First-principles data

Crystal & Symmetry & System & Functional & Result \\
\hline
NbSiC2 & P63mc & - & PET-OMAD-S (machine-learned potential) & bulk modulus B 194 GPa \\
AlGaPAs & P$\bar{4}$m2, #115 & 2/2 superlattice & GFN1-xTB (tight binding) & cell volume per atom 22.2 A^3/atom \\
AlGaSb$_2$ & C222, #21 & - & PBEsol & DOS near E$_F$ (about ±0.4 eV) 0.373 states/eV per atom \\
PbSe & - & sheet, two layers, turned 180°, Pb over Pb & rev-vdW-DF2 & interlayer binding energy of the bilayer 0.295 J/m2 \\
KSnP & P6$_3$mc, #186 & - & GW (G₀W₀@PBE) & calculated bandgap 1.41 eV \\
NbNI & - & ultrathin sheet, bilayer, parallel stacking, I over I & rev-vdW-DF2 & workfunction 3.80 eV \\
Ga$_2$TeSe & - & ultrathin sheet, two monolayers stacked with a 180° twist, tellurium above gallium & MACE-MPA-0+D3(BJ) (machine-learned potential) & interlayer binding energy of the bilayer 0.339 J/m2 \\
BaSrTi2O6 & Pmma & 2 + 2 superlattice & r²SCAN & average bond length from Sr to its 12 closest atoms 2.773 angstrom \\